First-principles data

Task: estimate the r2SCAN result for tetragonal Sc2MgPt4Al (P4/mmm) (remark: metallic, and in good metals electrons carry most of the heat).
Answer: B/G 3.36, longitudinal sound velocity 4.33 km s⁻¹, shear-wave speed c_s 2.00 km s⁻¹, Debye sound velocity v_D 2.25 km s⁻¹, T_Debye 265 K and theoretical minimum κ_L 0.72 W/(m·K)

Q: What does r2SCAN give for triclinic CuZnW2O8 (P1)?
A: The B/G is 2.36, the longitudinal sound velocity is 4.99 km s⁻¹, the shear-wave speed c_s is 2.60 km s⁻¹, the Debye sound velocity v_D is 2.90 km s⁻¹, the T_Debye is 388 K and the theoretical minimum κ_L is 1.1 W/(m·K).

Q: What does r2SCAN give for tetragonal LaRhPdGa2 (P4/nmm) (remark: metallic, and in good metals electrons carry most of the heat)?
A: The B/G is 3.34, the longitudinal sound velocity is 4.38 km s⁻¹, the shear-wave speed c_s is 2.02 km s⁻¹, the Debye sound velocity v_D is 2.28 km s⁻¹, the T_Debye is 254 K and the theoretical minimum κ_L is 0.65 W/(m·K).

Task: estimate the r2SCAN result for Nb6Mo5Ru (Immm) (remark: metallic, and in good metals electrons carry most of the heat).
Answer: B/G 2.45, longitudinal sound velocity 6.10 km s⁻¹, shear-wave speed c_s 3.14 km s⁻¹, Debye sound velocity v_D 3.51 km s⁻¹, T_Debye 410 K and theoretical minimum κ_L 1.1 W/(m·K)